gas-phase ion-pair formation e⁻ + HNEtMe → C2H5⁻ + NHMe⁺ (rearranged) + e⁻, parent molecule: ethylmethylamine; B2GP-PLYP-D3(BJ)//ωB97X-D3(BJ) (remark: not checked against measurements); thermochemical threshold energy at 0 K: 9.65 eV
hexagonal gallium nitride, substitutional Sr on the Ga site (SrGa), net spin 2 μB at charge +1 and 1 μB at charge 0; HSE06 + one-dimensional multiphonon theory (remark: the carrier changes its orbital on the way; such values missed their lab check badly, and real capture can be far faster); direct multiphonon capture cross-section at 300 K (hole capture at charge 0): 1.6e-15 cm²; direct multiphonon capture cross-section at 150 K (hole capture at charge 0): 1.7e-15 cm²; direct multiphonon capture cross-section at 450 K (hole capture at charge 0): 1.5e-15 cm²; direct multiphonon capture coefficient at 300 K (hole capture at charge 0): 1.6e-08 cm³/s; activation energy of the capture cross-section near 300 K (hole capture at charge 0): 0.00 eV